First-principles data

Calculations on TiVAl2 (I4/mmm) with DFT-HSE06 yield a lowest zone-centre optic mode frequency (negative when imaginary) of 107.3 cm⁻¹.

Calculations on tetragonal Al2Mg6Ba (P4/mmm) with PET-OMat-S (machine-learned potential) yield a lowest zone-centre optic mode frequency (negative when imaginary) of 95.53 cm⁻¹.

Calculations on monoclinic NaCsGe2F6 (Pm) with DFT-PBEsol yield a lowest zone-centre optic mode frequency (negative when imaginary) of 37.50 cm⁻¹, a mean high-frequency relative permittivity of 2.142 and a mean long-wavelength refractive index of 1.464.

With DFT-PBEsol, we obtain for orthorhombic Bi2La3S (Immm) a lowest zone-centre optic mode frequency (negative when imaginary) of 50.04 cm⁻¹.

Calculations on In3Ga4Sb7 (R3m) with DFT-PBEsol yield a lowest zone-centre optic mode frequency (negative when imaginary) of 22.17 cm⁻¹, an average lattice thermal conductivity at 300 K of 8.908 W/mK, a κ_L perpendicular to c at 300 K of 9.672 W/mK, a phonon thermal conductivity along the c-axis at 300 K of 7.381 W/mK and an orientation-averaged phonon thermal conductivity at 300 K for isotopically pure material of 8.986 W/mK.

Calculations on monoclinic PtTiSSe3 (Pm) with r2SCAN+D3(BJ) yield a lowest zone-centre optic mode frequency (negative when imaginary) of 93.65 cm⁻¹.

Calculations on trigonal ordered MgS0.5Te0.5 (P3m1) with DFT-PBEsol yield a lowest zone-centre optic mode frequency (negative when imaginary) of 60.08 cm⁻¹, an average lattice thermal conductivity at 300 K of 8.521 W/mK, a κ_L perpendicular to c at 300 K of 9.382 W/mK, a phonon thermal conductivity along the c-axis at 300 K of 6.800 W/mK and an orientation-averaged phonon thermal conductivity at 300 K for isotopically pure material of 8.826 W/mK.

With DFT-HSE06, we obtain for orthorhombic CuRb3I2 (Immm) a lowest zone-centre optic mode frequency (negative when imaginary) of 36.91 cm⁻¹.

With DFT-r2SCAN, we obtain for Heusler YAu2In (Fm-3m) a lowest zone-centre optic mode frequency (negative when imaginary) of 66.23 cm⁻¹, an electron-phonon coupling strength λ of 0.777 and an electronic mean free path ℓ at 300 K of 5.570 nm.

With B3LYP, we obtain for orthorhombic Li2SOH2 (Pmn21) a lowest zone-centre optic mode frequency (negative when imaginary) of 120.9 cm⁻¹.

Calculations on rhombohedral Mg4HgSSe4 (R3m) with PET-OMAD-S (machine-learned potential) yield a lowest zone-centre optic mode frequency (negative when imaginary) of 18.44 cm⁻¹.

Calculations on hexagonal Pt2Te (P63/mmc) with DFT-PBEsol yield a lowest zone-centre optic mode frequency (negative when imaginary) of 57.66 cm⁻¹.

With DFT-PBEsol, we obtain for tetragonal Au2MgSe4 (I41/a) a lowest zone-centre optic mode frequency (negative when imaginary) of 52.40 cm⁻¹.

Calculations on monoclinic CoAsO4 (C2/m) (+2.4% isotropic strain within the (100) plane) with r2SCAN+D3(BJ) yield a lowest zone-centre optic mode frequency (negative when imaginary) of 225.5 cm⁻¹.

Calculations on tetragonal InY3 (P4/mmm) with DFT-PBEsol yield a lowest zone-centre optic mode frequency (negative when imaginary) of 92.16 cm⁻¹, a ρ_ph(300 K) in the ab plane of 77.31 μΩ·cm, a phonon-limited resistivity along the c axis at 300 K of 86.41 μΩ·cm, an electron-phonon coupling strength λ of 0.634 and an electronic mean free path ℓ at 300 K of 2.443 nm.

Calculations on Be2Zn3CdSe2Te4 (C2) (+1% uniaxial strain along [100]) with PET-OMat-S (machine-learned potential) yield a lowest zone-centre optic mode frequency (negative when imaginary) of 36.08 cm⁻¹.